Computed values

hexagonal Cs3Rh2H9 (P6_3/mmc, No. 194) / r2SCAN meta-GGA / average Cs Bader charge 0.82 e / average Rh Bader charge 0.19 e / average H Bader charge -0.32 e